Computed values

formula & symmetry & system & method & electron effective mass [electron masses] \\
\hline
ordered In₁.₅Ga₀.₅O₃ & R3 & +2.4% biaxial (112̄0) strain at constant perpendicular cell length & DFT (PBEsol) & 0.14 \\
Mo2S3Te & P3m1 & -3% biaxial strain in the (0001) plane & GLLB-SC & 0.55 \\
Rb2HgF4 & I4/mmm & at 2 GPa & DFT (PBEsol) & 0.60 \\
SrMgSe₂ & R3̄m & - & DFT (PBEsol) & 0.40 \\
ordered Cd₀.₂₅Mg₀.₅Zn₀.₂₅S₀.₇₅Se₀.₂₅ & Cm & +2.4% biaxial (001) strain at constant perpendicular cell length & DFT-LDA & 0.16 \\
Ba2CaAs2 & Cmc21 & - & PBE+D3 & 0.37 \\
Mg₂Pb₃Se₅ & I4/mmm & ε = +1.6% along [100], all other strain components zero & optB88-vdW & 0.22 \\
ordered In₀.₂₅Ga₀.₇₅Se₀.₇₅S₀.₂₅ & P3m1 & at 3 GPa & GLLB-SC & 0.16 \\